compound  space group  method  remark  Debye temperature from elastic constants [K]  lab value
AgCuAl2Se4  I-4  vdW-DF2  -  242.4  -
Cu2CdSiO4  C2/m  PBE0  -  434.5  -
Cl6 Na2 Rb1 Y1  R3  DFT (r2SCAN)  -  185.8  -
As1 O10 P1 Ta2  P-4m2  DFT (PBEsol)  -  482.0  -
Ca1 Sb2 Zr1  R3m  DFT (PBEsol)  -  234.7  -
LaPdCu4  Cmmm  DFT (PBEsol)  -  307.0  -
Mg1 N2 V1  R-3m  DFT (PBEsol)  -  947.8  -
NaLiZnGeSe4  Pc  PET-MAD-S 1.6 (machine-learned potential)  -  195.6  -
Lu3 Mg1 O1  Pmmm  hybrid DFT (HSE06)  -  249.8  -
Al2 P2 Sr1  P63/mmc  DFT (r2SCAN)  -  474.1  -
ordered Hg0.4Zn0.6S0.6Te0.4  Cm  Stillinger-Weber (force field)  -  229.7  -
Ca3 O4 Zn1  Pm-3m  PET-OMAD-S (machine-learned potential)  -  609.8  -
Al3 Nb2 V1  C2/m  PET-OMat-S (machine-learned potential)  -  388.1  -
Hf1 Li1 Sc2  P4/mmm  DFT (PBEsol)  -  249.6  -
Be2 Cd1 Te5 Zn2  I-4m2  hybrid DFT (HSE06)  -  241.7  -
Pb4GeTe5  Immm  DFT (PBEsol)  -  197.4  -
rhodium (Rh)  R-3m  PET-OMAD-S (machine-learned potential)  -  485.7  Rh (phase not stated): Debye temperature 480 K (calorimetric, Debye fit near T/theta = 0.3)
Al1 Ga1 In1 Sb3  Cmc21  PET-MAD-S 1.6 (machine-learned potential)  -  233.4  -
Cd1 Pb6 S7  I4/mmm  DFT (PBEsol)  -  218.4  -
ordered Cd0.2Zn0.8S0.6Se0.4  R3m  DFT (PBEsol)  -  284.1  -
Ir1 Y1  P63/mmc  hybrid DFT (HSE06)  doubtful: it relaxed to a cell whose proportions differ from the given one's by over 8%  224.1  -
Ir1 Mg1 Ru1 Sn1  F-43m  DFT (PBEsol)  -  389.1  -
Ba1 O3 Pd1  P6322  DFT (PBEsol)  -  318.4  -
RbBeSb  P-6m2  hybrid DFT (HSE06)  -  255.6  -